formula & symmetry & theory & remark & result \\
\hline
Ag3 As2 Fr1 K2 & R-3m, #166 & r²SCAN+rVV10 & - & energy above hull 0.0 meV/atom; density 5.62 g/cm³; formation energy with spin-orbit coupling -0.435 eV/atom \\
Mn1 Pd15 Sn4 & P4/mmm, #123 & r²SCAN & - & states at the Fermi level 0.43 per eV per atom \\
Ba2 P1 Pt6 Sn1 & C2/m, #12 & r²SCAN & - & states at Fermi level with spin-orbit coupling 0.32 per eV per atom \\
Cd1 Cl5 Li1 Tl2 & Cmc2$_{1}$, #36 & r²SCAN+rVV10 & - & mean Bader basin volume (Li) 3.6 Å³; mean Bader basin volume (Tl) 29.7 Å³; mean Bader basin volume (Cd) 16.1 Å³; mean Bader basin volume (Cl) 30.8 Å³ \\
S6 Sb1 Tl3 Tm2 & C2/m, #12 & r²SCAN+rVV10 & 4f levels left out & calculated least direct gap 1.44 eV; calculated band gap with spin-orbit coupling 0.94 eV; calculated least direct gap with spin-orbit coupling 1.33 eV \\
Sr2Ni4ZnAs3 & P-4m2 & r²SCAN & - & permittivity at 633 nm (ε1) -6.2; permittivity at 633 nm (ε2) 14 \\
Ba2 Br1 Lu1 O3 & P4/nmm, #129 & r²SCAN & - & distance to the next valence band 0.00 eV \\
NiV2O6 & P-1 & r²SCAN+U & - & shear modulus 61.1 GPa; Young's modulus 154 GPa; Poisson ratio 0.26; density 4.36 g/cm³; hydrostatic bulk modulus 106 GPa; universal anisotropy index 0.39 \\
Br6 Cd2 Co1 & P-31m, #162 & r²SCAN+U+rVV10 & - & Curie Weiss temperature -4.9 K \\
ordered Mg$_{2}$In$_{0.5}$Ga$_{0.5}$ & C2/m, #12 & r²SCAN & metallic, and in good metals electrons carry most of the heat & bulk over shear modulus 2.45; longitudinal sound speed 4.43 km/s; transverse sound speed 2.28 km/s; mean sound speed 2.55 km/s; Debye temperature 275 K; minimum lattice thermal conductivity 0.65 W/(m K) \\
Ag2 B1 Se4 Sr1 & I222, #23 & r²SCAN & - & plasma frequency 2.23 eV; rms Fermi velocity 3.38 ×10⁵ m/s; resistivity times mean free path 38.4 ×10⁻¹⁶ Ω m²; lowest plasma frequency 2.09 eV; highest plasma frequency 2.38 eV; resistivity times mean free path along best axis 33.8 ×10⁻¹⁶ Ω m² \\
ordered Zr$_{0.5}$Ti$_{0.5}$Te$_{2}$ & P2/m, #10 & r²SCAN+rVV10 & - & mean Bader basin volume (Zr) 14.8 Å³; mean Bader basin volume (Ti) 11.2 Å³; mean Bader basin volume (Te) 37.2 Å³ \\
Mg14 Sb1 Zn1 & Amm2, #38 & r²SCAN & - & energy of formation -0.02 eV per atom \\
Ba1 Bi2 S4 & Cmcm, #63 & r²SCAN+rVV10 shifted to the HSE06 gap & - & refractive index at long wavelengths 3.16; electronic permittivity 9.99; refractive index at 589 nm 3.76; birefringence at long wavelengths 0.234; birefringence at 589 nm 0.640; onset of direct absorption at 1 per μm 1.69 eV \\
Th2Rh5Ge2 & P4/mmm & r²SCAN & - & energy of formation -0.92 eV per atom \\
Fe4Ir15Pd & P4/mmm & r²SCAN & - & volume 13.9 Å³ per atom \\
Rb2Sc2Bi2S & I4/mmm & r²SCAN+rVV10 & - & interband ε2 (0.5 eV) 4.0; interband ε2 (0.75 eV) 4.2; interband ε2 (1 eV) 4.7; interband ε2 (1.25 eV) 8.1; interband ε2 (1.5 eV) 9.1; interband ε2 (2 eV) 7.3 \\
Ba1 S6 Sr5 & C2/m, #12 & r²SCAN+rVV10 & - & bulk over shear modulus 1.56; longitudinal sound speed 5.09 km/s; transverse sound speed 2.99 km/s; mean sound speed 3.32 km/s; Debye temperature 325 K; minimum lattice thermal conductivity 0.67 W/(m K) \\
Ag1 Cl6 K1 Sc1 & C2, #5 & r²SCAN+rVV10 shifted to the HSE06 gap & - & refractive index at long wavelengths 1.89; electronic permittivity 3.57; refractive index at 589 nm 1.99; birefringence at long wavelengths 0.276; birefringence at 589 nm 0.630; onset of direct absorption at 1 per μm 1.69 eV \\
Co3 Ir1 & Pmmn, #59 & r²SCAN & - & magnetisation 1.60 T; spin polarisation at Fermi level -56 % \\
Ca3Ga2Ge3 & Cmcm & r²SCAN & - & unscreened plasma energy of free electrons 2.76 eV; least unscreened plasma energy over polarisations 2.15 eV; lowest plasmon 13.76 eV; sunlight absorbed by an opaque piece 54 %; daylight through a 10 nm film 27 %; width of hyperbolic range 0.00 eV \\
Ce1 Si5 & Immm, #71 & r²SCAN & - & states at the Fermi level 0.53 per eV per atom \\
Al2 Au1 La1 & Cmcm, #63 & r²SCAN & - & mean Bader basin volume (La) 22.2 Å³; mean Bader basin volume (Au) 31.6 Å³; mean Bader basin volume (Al) 15.5 Å³ \\
Zr2Se3 & Cc & r²SCAN & - & volume 23.4 Å³ per atom \\